First-principles data

hybrid DFT (HSE06) gives ZnGaAlO4 in Imma a calculated bandgap energy of 5.1 eV.